Relaxed structures from a DFT study of N on O's site near the interface of amorphous HfO2 on amorphous InGaZn4O7

They can include metastable forms and reference structures, such as a clean host or a free molecule. Learned potentials proposed many of the starting structures, and made any amorphous part.

A periodic cell (Ga11Hf40In11NO156Zn44, charge -1), relaxed in r2SCAN:
263
Lattice="11 0 0 0 11 0 0 0 26.5684" pbc="T T T"
O 4.421 8.618 0.18
O 10.985 7.133 0.552
O 2.962 6.497 0.67
In 1.476 2.502 0.862
O 6.803 8.986 0.899
O 9.724 9.502 0.893
Zn 0.19 10.76 0.997
Zn 7.359 7.118 1.094
O 6.184 5.561 1.327
Zn 5.913 1.803 1.425
Zn 2.857 8.38 1.437
O 1.306 4.472 1.498
O 5.177 10.988 1.542
O 1.849 9.953 1.613
In 8.007 10.532 1.569
O 10.867 1.565 2.038
Zn 4.43 6.031 1.96
Zn 3.337 0.058 2.175
Zn 10.181 7.942 2.165
O 7.808 1.451 2.321
O 2.64 1.862 2.496
Zn 5.56 9.144 2.465
O 5.42 3.24 2.606
O 8.912 4.127 2.685
Zn 6.937 4.376 2.696
Ga 9.315 2.361 2.776
O 8.442 7.253 2.78
O 4.266 7.813 2.884
Zn 1.485 5.176 3.239
O 3.464 5.431 3.625
O 7.062 9.956 3.575
Zn 0.997 1.833 3.721
In 3.746 3.218 3.746
O 0.126 6.504 3.668
O 10.262 9.169 3.927
O 3.999 10.589 4.037
In 9.06 5.711 4.123
Zn 5.804 0.23 4.376
Zn 8.214 8.668 4.416
O 9.963 1.879 4.524
O 1.73 3.522 4.463
O 7.103 4.885 4.632
Ga 3.661 7.074 4.577
O 2.206 8.344 4.602
Zn 10.138 10.939 4.714
Ga 0.413 7.955 4.775
O 5.038 2.059 5.042
O 1.273 0.296 5.104
Ga 2.743 10.033 5.179
Zn 6.371 3.364 5.468
O 8.28 7.203 5.672
O 5.054 7.379 5.736
Zn 1.045 4.683 5.935
O 10.047 4.959 5.873
Zn 9.562 3.066 6.106
Zn 6.539 6.144 6.102
O 8.912 10.418 6.125
O 2.355 6.078 6.315
O 6.021 10.845 6.388
O 0.09 7.942 6.582
Ga 1.186 1.35 6.65
O 7.77 2.429 6.745
Zn 4.678 1.294 6.769
Zn 5.371 8.991 6.755
Ga 7.693 0.51 6.95
O 0.454 2.988 6.941
O 5.356 4.504 6.88
O 3.308 9.505 6.896
In 9.471 6.579 7.329
O 2.858 1.141 7.413
Zn 10.198 9.569 7.373
Zn 3.716 5.299 7.478
Zn 1.988 7.649 7.564
O 0.13 0.286 7.729
O 7.631 5.535 7.975
In 6.593 3.653 8.415
O 6.355 8.35 8.359
O 5.243 2.016 8.502
Ga 2.667 10.459 8.473
Zn 0.65 3.888 8.728
O 10.688 5.57 8.737
O 7.71 0.275 8.763
O 9.409 8.394 8.761
O 2.612 4.144 8.892
O 3.513 6.899 8.855
O 1.478 9.075 8.853
Zn 3.328 2.357 9.207
Ga 0.246 0.928 9.46
Zn 4.64 8.364 9.468
Zn 5.751 0.552 9.639
In 6.735 6.465 9.612
O 4.204 10.257 9.599
O 2.049 0.775 9.844
O 10.677 2.6 9.819
In 7.713 9.347 9.812
O 5.356 4.89 10.029
In 10.959 8.946 10.324
Zn 8.277 1.351 10.445
O 7.376 3.117 10.404
In 3.301 5.51 10.449
O 10.111 10.884 10.406
Ga 10.28 5.918 10.47
O 8.43 6.122 10.881
O 6.055 7.997 10.871
O 4.086 2.096 11.037
O 0.54 7.106 11.081
O 6.907 10.987 11.108
Zn 5.583 3.353 11.364
O 8.944 8.867 11.508
In 3.329 10.981 11.534
Zn 8.411 4.269 11.64
O 10.411 4.55 11.722
Zn 10.756 2.627 11.782
O 1.585 9.783 11.918
O 2.282 4.59 12.062
O 3.716 6.888 12.095
Zn 2.067 7.946 12.188
O 9.077 1.594 12.316
Zn 9.413 10.622 12.27
Zn 2.739 2.664 12.384
Zn 8.304 7.389 12.558
Ga 5.166 7.947 12.599
O 4.717 9.74 12.584
O 1.018 1.806 12.949
Zn 6.382 10.781 12.962
Zn 0.551 5.45 13.074
O 5.132 4.011 13.158
O 6.556 7.02 13.422
O 3.707 0.932 13.455
O 8.161 4.093 13.554
Zn 3.468 5.116 13.603
Zn 1.048 10.844 13.689
O 6.534 1.618 13.791
O 1.396 7.104 13.786
Ga 8.27 2.265 13.901
O 9.559 6.645 13.869
O 10.213 9.95 13.891
Zn 6.464 5.082 13.979
O 7.183 9.584 14.281
O 2.934 3.197 14.377
Zn 10.748 8.099 14.36
O 10.918 4.243 14.609
Zn 4.073 10.257 14.604
Hf 4.792 2.239 14.676
O 4.527 8.201 14.707
O 2.186 9.694 14.866
Hf 1.119 2.668 14.971
O 9.339 1.518 15.201
Hf 9.262 5.228 15.324
O 3.113 5.742 15.421
Hf 2.591 7.7 15.438
Hf 8.761 10.3 15.398
Hf 6.517 7.842 15.544
O 0.994 0.825 15.573
O 7.252 5.88 15.607
O 4.75 0.688 16.015
O 5.085 3.761 16.032
O 8.475 8.329 16.118
O 8.176 3.722 16.209
O 0.661 7.917 16.17
O 7.524 0.459 16.519
O 10.267 9.968 16.655
O 1.811 3.304 16.787
Hf 1.32 10.264 16.872
O 5.378 6.593 17.012
O 5.875 9.116 17.009
Hf 3.367 4.626 17.117
O 9.796 6.001 17.078
O 2.923 8.801 17.175
Hf 8.711 2.048 17.257
Hf 6.599 4.72 17.376
Hf 10.133 7.985 17.508
Hf 5.841 0.083 17.66
O 1.939 0.708 18.059
O 10.228 3.503 18.067
Hf 4.465 7.933 18.205
O 10.165 1.016 18.297
O 7.24 2.903 18.346
O 2.946 6.246 18.264
Hf 0.895 2.309 18.505
O 4.875 4.292 18.489
O 7.687 5.82 18.712
O 0.392 9.334 18.675
O 8.759 8.677 18.909
O 7.514 0.359 18.974
O 4.749 9.895 18.977
O 5.079 1.516 19.195
O 2.304 3.829 19.185
Hf 9.565 5.122 19.175
O 0.189 6.736 19.204
Hf 9.344 10.611 19.599
O 5.631 7.418 19.829
Hf 4.176 3.269 20.091
Hf 1.811 5.7 20.056
Hf 7.208 2.027 20.337
Hf 7.651 7.714 20.3
O 8.639 3.666 20.402
Hf 1.126 8.874 20.442
O 0.642 2.036 20.508
O 2.763 7.602 20.523
O 2.396 10.408 20.498
Hf 4.366 0.014 20.551
O 8.982 1.154 20.847
O 10.944 4.681 20.75
O 8.968 6.422 20.932
O 5.882 3.448 21.108
O 10.867 10.394 21.081
O 3.341 1.715 21.196
O 3.548 5.037 21.155
O 8.27 9.543 21.237
O 6.163 0.543 21.428
Hf 10.023 2.768 21.573
Hf 4.668 7.396 21.667
Hf 1.589 0.767 21.847
O 4.696 9.465 21.87
O 10.934 8.023 22.051
O 6.681 7.982 22.165
O 1.39 6.014 22.292
Hf 10.213 5.912 22.465
O 5.687 5.883 22.635
O 7.821 2.54 22.669
Hf 6.576 10.042 22.708
O 10.861 1.239 22.934
O 1.792 9.734 22.892
Hf 9.882 9.847 22.905
O 1.745 3.355 22.996
Hf 6.529 4.088 22.985
Hf 2.984 4.775 23.14
O 10.283 3.971 23.212
O 3.521 7.258 23.334
O 8.233 5.489 23.421
Hf 1.467 7.771 23.509
O 4.611 3.512 23.646
O 8.257 10.888 23.557
O 2.354 1.06 23.779
O 8.792 8.261 23.766
Hf 7.092 7.078 24.108
O 5.71 0.61 24.234
Hf 0.551 2.513 24.494
O 10.931 6.676 24.479
O 5.997 8.888 24.504
Hf 7.755 1.518 24.644
N 10.887 9.599 24.67
Hf 4.05 1.915 24.875
Zn 9.127 4.159 24.907
O 2.451 5.706 24.888
Hf 1.823 10.446 24.932
O 7.18 3.587 24.983
O 9.543 2.102 25.095
O 5.583 6.103 25.249
O 2.263 8.47 25.268
Hf 3.914 7.192 25.47
O 2.397 2.95 25.618
Hf 9.873 8.108 25.615
O 3.662 0.065 25.794
O 10.96 4.115 25.768
O 8.167 6.987 25.898
O 0.838 0.903 26.059
Hf 5.542 10.206 26.06
O 7.265 0.42 26.323
Zn 5.907 4.416 26.272
O 5.104 2.631 26.401
Hf 1.095 5.632 26.426

A periodic cell (Ga11Hf40In11NO156Zn44, charge +2, net moment 1 μB), relaxed in r2SCAN:
263
Lattice="11 0 0 0 11 0 0 0 26.5684" pbc="T T T"
O 3.035 6.492 0.611
O 10.908 7.06 0.586
In 1.561 2.549 0.829
O 9.676 9.508 0.804
O 6.624 8.909 0.877
Zn 0.045 10.867 1.045
Zn 7.342 7.104 1.142
O 1.894 9.994 1.189
O 6.213 5.54 1.338
Zn 5.931 1.848 1.405
O 1.39 4.517 1.409
Zn 2.858 8.341 1.483
In 7.902 10.465 1.613
O 5.33 10.983 1.597
O 10.884 1.611 2.001
Zn 4.453 5.963 1.975
Zn 3.423 0.111 2.053
Zn 10.155 7.914 2.198
O 7.815 1.427 2.318
O 2.653 1.846 2.46
O 5.375 3.273 2.552
Zn 5.53 9.129 2.627
O 8.915 4.124 2.682
Zn 6.941 4.343 2.716
Ga 9.309 2.358 2.777
O 8.417 7.277 2.785
O 4.209 7.793 2.793
Zn 1.462 5.177 3.186
O 3.453 5.421 3.591
O 0.12 6.513 3.629
O 7.067 9.929 3.594
Zn 0.996 1.843 3.704
In 3.743 3.223 3.751
O 10.3 9.189 3.87
O 4.01 10.542 3.925
In 9.041 5.722 4.124
Zn 5.797 0.272 4.343
O 1.717 3.54 4.395
O 9.989 1.872 4.506
O 2.204 8.361 4.504
O 7.099 4.877 4.626
Ga 3.587 7.006 4.639
Zn 8.248 8.747 4.558
Zn 10.181 10.942 4.727
Ga 0.422 7.957 4.751
O 5.038 2.063 5.015
O 1.306 0.303 5.067
Ga 2.77 10.03 5.131
Zn 6.393 3.354 5.489
O 5.085 7.407 5.626
O 8.294 7.194 5.676
O 10.071 4.968 5.849
Zn 1.065 4.702 5.892
Zn 9.588 3.073 6.1
Zn 6.53 6.146 6.091
O 8.908 10.347 6.074
O 2.428 6.11 6.212
O 6.031 10.847 6.335
Ga 1.206 1.36 6.625
O 0.121 7.933 6.554
O 7.796 2.406 6.707
Zn 5.386 8.984 6.712
Zn 4.703 1.298 6.762
O 3.318 9.49 6.845
Ga 7.714 0.488 6.912
O 0.502 3.016 6.901
O 5.358 4.508 6.864
In 9.484 6.573 7.329
O 2.874 1.127 7.375
Zn 10.252 9.567 7.377
Zn 3.718 5.292 7.486
Zn 2.005 7.677 7.541
O 0.073 0.345 7.671
O 7.642 5.52 7.956
O 6.363 8.339 8.313
In 6.591 3.658 8.415
Ga 2.689 10.469 8.443
O 5.246 2.02 8.493
O 7.713 0.267 8.726
Zn 0.661 3.89 8.707
O 10.711 5.577 8.725
O 9.425 8.392 8.738
O 3.488 6.91 8.821
O 1.442 9.129 8.786
O 2.626 4.158 8.868
Zn 3.331 2.365 9.203
Ga 0.248 0.938 9.422
Zn 4.655 8.361 9.411
Zn 5.766 0.543 9.611
In 6.759 6.46 9.591
O 4.211 10.253 9.571
O 2.055 0.785 9.805
O 10.703 2.612 9.812
In 7.733 9.349 9.78
O 5.354 4.905 10.014
In 10.968 8.955 10.311
Zn 8.285 1.361 10.414
O 7.38 3.127 10.4
In 3.296 5.522 10.439
O 10.114 10.891 10.369
Ga 10.306 5.922 10.462
O 6.073 8.007 10.825
O 8.45 6.13 10.869
O 4.081 2.104 11.035
O 0.575 7.118 11.049
O 6.924 10.988 11.083
Zn 5.584 3.364 11.355
O 8.957 8.876 11.493
In 3.338 10.995 11.513
Zn 8.432 4.276 11.629
O 10.432 4.563 11.727
Zn 10.792 2.636 11.771
O 1.593 9.807 11.913
O 2.299 4.6 12.073
O 3.725 6.899 12.085
Zn 2.081 7.966 12.162
Zn 9.425 10.64 12.237
O 9.098 1.615 12.281
Zn 2.759 2.675 12.405
Zn 8.304 7.394 12.531
Ga 5.187 7.961 12.525
O 4.715 9.742 12.572
Zn 6.383 10.786 12.93
O 1.027 1.829 12.997
Zn 0.586 5.457 13.065
O 5.153 4.02 13.158
O 6.543 7.054 13.412
O 3.724 0.949 13.459
O 8.188 4.121 13.562
Zn 3.503 5.136 13.597
Zn 1.048 10.883 13.687
O 6.546 1.619 13.775
Ga 8.272 2.284 13.841
O 1.386 7.142 13.766
O 9.545 6.686 13.874
O 10.208 10.004 13.886
Zn 6.483 5.107 13.964
Zn 10.74 8.148 14.305
O 7.143 9.613 14.307
O 2.968 3.223 14.407
O 10.948 4.291 14.645
Zn 4.084 10.279 14.599
Hf 4.818 2.238 14.678
O 4.511 8.249 14.759
O 2.174 9.77 14.897
Hf 1.148 2.713 14.996
O 9.291 1.538 15.18
Hf 9.28 5.275 15.319
O 3.113 5.785 15.419
Hf 2.573 7.742 15.401
Hf 8.73 10.354 15.378
Hf 6.495 7.866 15.529
O 7.255 5.917 15.603
O 0.963 0.905 15.684
O 4.775 0.698 16.035
O 5.124 3.784 16.03
O 0.628 7.98 16.143
O 8.455 8.365 16.122
O 8.2 3.788 16.242
O 7.535 0.47 16.59
O 10.224 10.028 16.652
O 1.866 3.314 16.83
Hf 1.295 10.275 16.873
O 5.365 6.558 17.026
Hf 3.408 4.648 17.077
O 9.803 6.032 17.118
O 5.873 9.09 17.069
Hf 8.737 2.092 17.21
O 2.879 8.746 17.201
Hf 6.602 4.73 17.363
Hf 10.075 8.042 17.441
Hf 5.83 0.059 17.689
O 10.268 3.515 18.066
O 1.946 0.634 18.179
Hf 4.449 7.915 18.198
O 10.136 1.044 18.321
O 7.247 2.85 18.337
O 2.971 6.195 18.34
Hf 0.924 2.279 18.516
O 4.889 4.273 18.487
O 0.335 9.362 18.646
O 7.678 5.838 18.762
O 8.758 8.654 18.945
O 4.63 9.882 18.997
O 7.462 0.239 19.062
O 5.09 1.473 19.233
Hf 9.577 5.108 19.16
O 2.31 3.756 19.251
O 0.29 6.786 19.324
Hf 9.363 10.601 19.546
O 5.591 7.397 19.869
Hf 4.205 3.216 20.05
Hf 1.849 5.627 20.07
Hf 7.195 1.964 20.316
Hf 7.634 7.641 20.26
O 8.639 3.618 20.385
Hf 1.062 8.726 20.368
O 0.611 1.973 20.535
Hf 4.325 10.956 20.611
O 10.924 4.637 20.743
O 2.742 7.5 20.663
O 8.968 1.081 20.89
O 8.989 6.403 20.915
O 2.381 10.207 21.009
O 10.864 10.294 21.043
O 5.912 3.449 21.083
O 3.327 1.681 21.183
O 3.528 4.882 21.269
O 8.315 9.52 21.323
O 6.109 0.542 21.479
Hf 9.988 2.72 21.561
Hf 4.669 7.373 21.708
O 4.779 9.41 21.874
Hf 1.605 0.851 21.962
O 0.08 7.897 22.031
O 6.744 7.926 22.174
O 1.404 5.763 22.372
Hf 10.187 5.835 22.431
O 7.827 2.538 22.694
Hf 6.598 10.012 22.703
O 5.632 5.916 22.791
Hf 9.783 9.965 22.78
O 1.714 2.876 22.948
Hf 6.534 4.096 22.934
O 10.797 1.112 23.004
Hf 2.857 4.422 23.14
O 10.289 3.9 23.22
O 8.262 5.533 23.38
O 3.534 7.623 23.423
Hf 1.508 7.49 23.511
O 4.638 3.455 23.602
O 8.234 10.958 23.571
O 0.818 9.668 23.666
O 8.912 8.335 23.835
O 2.598 0.503 23.887
Hf 7.116 7.106 24.116
O 5.685 0.57 24.302
O 10.876 6.629 24.474
O 6.149 8.934 24.523
Hf 0.412 2.395 24.592
Hf 7.698 1.564 24.673
O 2.494 5.692 24.732
N 10.978 9.857 24.756
Hf 4.065 1.875 24.851
O 7.217 3.671 24.946
Zn 9.145 4.21 24.919
O 9.491 2.088 25.215
O 5.642 6.236 25.364
Hf 3.908 7.176 25.419
O 1.853 8.145 25.406
O 2.37 2.944 25.45
Hf 2.174 10.258 25.56
O 10.993 4.131 25.739
Hf 9.841 8.071 25.685
O 8.238 6.985 25.938
O 0.896 0.891 26.094
Hf 5.606 10.267 26.074
O 3.756 0.389 26.2
O 7.337 0.389 26.324
O 5.199 2.661 26.322
Zn 5.956 4.451 26.276
O 4.005 8.957 26.306
Hf 1.124 5.698 26.365

A periodic cell (Ga11Hf40In11NO156Zn44, charge +1, net moment 2 μB), relaxed in r2SCAN:
263
Lattice="11 0 0 0 11 0 0 0 26.5684" pbc="T T T"
O 4.38 8.649 0.055
O 2.967 6.471 0.628
O 10.917 7.099 0.577
In 1.543 2.57 0.813
O 6.773 8.951 0.919
O 9.695 9.496 0.907
Zn 0.095 10.842 1.028
O 1.911 10.028 1.139
Zn 7.325 7.1 1.159
O 6.171 5.546 1.321
Zn 5.912 1.818 1.432
O 1.314 4.507 1.442
Zn 2.884 8.389 1.408
In 7.96 10.513 1.633
O 5.257 10.976 1.557
Zn 3.366 0.083 2.043
O 10.876 1.6 2.006
Zn 4.417 6.006 1.966
Zn 10.152 7.926 2.21
O 7.806 1.459 2.323
O 2.649 1.86 2.437
Zn 5.54 9.134 2.544
O 5.397 3.255 2.588
O 8.907 4.14 2.676
Zn 6.932 4.364 2.706
Ga 9.312 2.376 2.77
O 8.412 7.264 2.801
O 4.205 7.813 2.831
Zn 1.459 5.185 3.204
O 3.443 5.428 3.597
O 0.111 6.519 3.645
O 7.042 9.952 3.602
Zn 0.996 1.842 3.689
In 3.734 3.222 3.74
O 10.274 9.189 3.909
O 3.964 10.584 3.935
In 9.037 5.72 4.133
Zn 5.759 0.254 4.356
O 1.714 3.532 4.41
O 9.97 1.887 4.508
O 2.186 8.37 4.537
Zn 8.218 8.734 4.527
O 7.09 4.883 4.627
Ga 3.599 7.044 4.604
Zn 10.152 10.956 4.728
Ga 0.407 7.961 4.771
O 5.017 2.065 5.028
O 1.28 0.315 5.071
Ga 2.747 10.045 5.141
Zn 6.368 3.36 5.475
O 8.275 7.203 5.684
O 5.06 7.402 5.663
Zn 1.054 4.7 5.902
O 10.056 4.971 5.86
Zn 9.568 3.076 6.1
Zn 6.52 6.15 6.093
O 8.889 10.374 6.088
O 2.396 6.109 6.234
O 6.006 10.851 6.356
Ga 1.187 1.365 6.627
O 0.099 7.939 6.573
O 7.773 2.419 6.716
Zn 5.367 8.988 6.727
Zn 4.68 1.306 6.768
Ga 7.687 0.501 6.92
O 0.476 3.015 6.912
O 5.348 4.514 6.868
O 3.303 9.507 6.855
In 9.468 6.579 7.333
O 2.854 1.14 7.387
Zn 10.214 9.574 7.372
Zn 3.707 5.305 7.476
Zn 1.992 7.674 7.544
O 0.08 0.331 7.682
O 7.63 5.527 7.966
O 6.35 8.346 8.328
In 6.583 3.661 8.411
Ga 2.674 10.474 8.449
O 5.234 2.026 8.497
O 7.699 0.275 8.734
Zn 0.649 3.895 8.711
O 10.696 5.58 8.729
O 9.408 8.399 8.745
O 3.487 6.912 8.829
O 1.451 9.117 8.808
O 2.613 4.162 8.874
Zn 3.319 2.37 9.204
Ga 0.24 0.94 9.427
Zn 4.641 8.367 9.432
Zn 5.752 0.553 9.619
In 6.742 6.466 9.599
O 4.201 10.261 9.579
O 2.044 0.789 9.817
O 10.685 2.613 9.81
In 7.715 9.353 9.789
O 5.347 4.904 10.021
In 10.957 8.957 10.308
Zn 8.276 1.363 10.416
O 7.372 3.128 10.399
In 3.292 5.523 10.441
O 10.105 10.893 10.373
Ga 10.292 5.926 10.464
O 6.06 8.01 10.841
O 8.438 6.131 10.872
O 4.076 2.106 11.034
O 0.556 7.121 11.056
O 6.912 10.994 11.089
Zn 5.576 3.366 11.357
O 8.946 8.879 11.494
In 3.328 10.996 11.518
Zn 8.422 4.275 11.627
O 10.423 4.561 11.722
Zn 10.779 2.636 11.77
O 1.584 9.806 11.913
O 2.294 4.602 12.073
O 3.716 6.903 12.083
Zn 2.072 7.966 12.161
Zn 9.418 10.639 12.24
O 9.087 1.612 12.284
Zn 2.748 2.674 12.397
Zn 8.3 7.396 12.535
Ga 5.174 7.96 12.552
O 4.71 9.747 12.575
Zn 6.378 10.787 12.937
O 1.02 1.83 12.981
Zn 0.578 5.45 13.062
O 5.145 4.02 13.161
O 6.546 7.042 13.41
O 3.716 0.949 13.456
O 8.181 4.115 13.555
Zn 3.487 5.126 13.613
Zn 1.043 10.881 13.688
O 6.54 1.62 13.779
Ga 8.268 2.281 13.849
O 1.389 7.127 13.762
O 9.545 6.678 13.869
O 10.206 9.989 13.879
Zn 6.48 5.1 13.964
Zn 10.743 8.136 14.308
O 7.151 9.601 14.293
O 2.957 3.218 14.395
O 10.939 4.28 14.635
Zn 4.079 10.274 14.594
Hf 4.808 2.24 14.679
O 4.516 8.225 14.729
O 2.179 9.746 14.879
Hf 1.143 2.706 14.994
O 9.303 1.532 15.175
Hf 9.276 5.266 15.317
O 3.103 5.767 15.439
Hf 2.576 7.725 15.399
Hf 8.735 10.337 15.375
Hf 6.501 7.854 15.525
O 0.972 0.879 15.636
O 7.255 5.903 15.602
O 4.766 0.691 16.022
O 5.108 3.775 16.04
O 0.636 7.954 16.137
O 8.459 8.352 16.115
O 8.196 3.773 16.229
O 7.535 0.465 16.567
O 10.237 10.005 16.635
O 1.855 3.304 16.822
Hf 1.304 10.269 16.86
O 5.37 6.557 17.019
O 5.871 9.093 17.038
Hf 3.393 4.643 17.12
O 9.805 6.02 17.108
Hf 8.74 2.08 17.205
O 2.89 8.751 17.182
Hf 6.598 4.718 17.364
Hf 10.091 8.024 17.445
Hf 5.831 0.062 17.678
O 1.944 0.649 18.135
O 10.262 3.507 18.061
Hf 4.458 7.917 18.188
O 10.143 1.026 18.298
O 7.245 2.846 18.323
O 2.977 6.214 18.356
Hf 0.914 2.276 18.523
O 4.89 4.266 18.503
O 0.353 9.349 18.63
O 7.685 5.83 18.749
O 8.763 8.645 18.931
O 7.466 0.238 19.036
O 4.659 9.881 18.979
O 5.092 1.476 19.221
O 2.309 3.777 19.232
Hf 9.58 5.103 19.167
O 0.271 6.777 19.303
Hf 9.352 10.598 19.554
O 5.606 7.406 19.843
Hf 4.187 3.211 20.079
Hf 1.836 5.633 20.1
Hf 7.199 1.97 20.298
Hf 7.647 7.634 20.257
O 8.644 3.621 20.373
Hf 1.055 8.739 20.366
O 0.604 1.965 20.524
Hf 4.34 10.957 20.593
O 10.932 4.647 20.75
O 2.724 7.519 20.682
O 2.392 10.232 20.835
O 8.97 1.101 20.85
O 8.967 6.371 20.934
O 10.868 10.314 21.03
O 5.903 3.41 21.098
O 3.316 1.661 21.165
O 3.526 4.903 21.265
O 8.371 9.501 21.317
O 6.148 0.52 21.448
Hf 9.991 2.726 21.566
Hf 4.681 7.369 21.689
Hf 1.572 0.772 21.929
O 4.765 9.419 21.889
O 10.992 7.899 22.008
O 6.741 7.95 22.15
O 1.396 5.841 22.366
Hf 10.201 5.87 22.452
O 7.863 2.527 22.682
O 5.731 5.886 22.676
Hf 6.644 10.016 22.686
Hf 9.902 9.853 22.815
O 1.67 3.001 22.881
O 10.798 1.117 23
Hf 6.528 4.051 22.955
O 10.291 3.921 23.218
Hf 2.844 4.487 23.162
O 1.158 9.709 23.298
O 8.281 5.486 23.441
O 3.587 7.464 23.403
Hf 1.54 7.634 23.48
O 4.617 3.455 23.598
O 8.318 10.877 23.575
O 2.548 0.75 23.804
O 8.905 8.245 23.8
Hf 7.098 7.065 24.069
O 5.75 0.597 24.254
Hf 0.445 2.472 24.529
O 10.951 6.741 24.508
O 6.151 8.912 24.497
Hf 7.752 1.498 24.65
Hf 4.106 1.861 24.847
O 2.451 5.7 24.786
Zn 9.105 4.17 24.91
O 7.162 3.576 24.96
N 10.769 9.88 25.074
O 9.514 2.115 25.186
O 5.62 6.129 25.262
O 2.068 8.352 25.332
Hf 1.951 10.411 25.261
O 2.393 2.966 25.441
Hf 3.923 7.146 25.454
O 10.973 4.153 25.727
Hf 9.777 8.043 25.693
O 3.76 0.132 25.942
O 8.172 6.953 25.937
O 0.854 0.989 26.068
Hf 5.624 10.187 26.07
O 7.332 0.38 26.326
Zn 5.918 4.407 26.275
O 5.099 2.633 26.396
Hf 1.098 5.688 26.382
